Calculated properties

Formula & Symmetry & Theory & Formation energy [eV per atom] \\
\hline
Pt9Ga2Sb & #123 & r2SCAN & -0.38 \\
RbEuBi & #129 & r²SCAN+rVV10 & -0.81 \\
BiAmO3 & #12 & r2SCAN & -2.25 \\
Rb3GaCr2Cl9 & #164 & r²SCAN+U+rVV10 & -1.68 \\